Calculated properties

Calculations on Te-substituted anatase TiO$_2$ (1 Te on Ti sites per 16 formula units) (fully optimized at 0 GPa, space group P$\bar{4}$m2, anatase prototype axes, a ≤ b) with DFT-PBEsol (remark: the same calculation in r2SCAN+rVV10 missed its lab check; functionals give different space groups) yield a soft-mode frequency ω$_s$ in the a direction of 108 cm-1, a soft-mode frequency ω$_s$ in the b direction of 108 cm-1 and a soft-mode frequency along the c axis of 245 cm-1.
Calculations on wurtzite GaN containing 8.33 at.% yttrium relative to total cations ((0001) epitaxial film, biaxial strain of 0%, alloy modelled by one Ga$_{44}$Y$_4$N$_{48}$ SQS, spatially uniform P reversal passing through hexagonal BN-like layers) with r2SCAN+rVV10 yield a half the switched polarization along c of 127.2 μC/cm2, an average anion displacement relative to the cations of 1.256 Å and an average dynamical charge per anion along the switching path of -2.98 e.
Calculations on the tetragonal polymorph of ZrO$_2$ (P42/nmc) with germanium replacing 6.25% of the host cations (epitaxially strained to the (001) plane of the polar phase at -3% biaxial strain, in its own lowest-energy orientation, single Zr$_{30}$Ge$_2$O$_{64}$ SQS) with r2SCAN+rVV10 yield a volume per cation of 33.08 Å3 and an average in-plane normal stress, (σ$_1$ + σ$_2$)/2, tension positive of -6.6 GPa.
With r2SCAN+rVV10, we obtain for diethyl disulfide adsorbed on amorphous Al$_2$O$_3$ surface bearing 7.2 OH groups per nm² (lateral cell area: 1.11 nm²) (remark: one patch of a glass that a learned potential made; the slab has a lower form) a shortest distance from the molecule's S to the surface's Al of 2.57 Å, a shortest distance from the molecule's S to the surface's H of 2.66 Å and a Bader charge of the adsorbate of 0.03 e.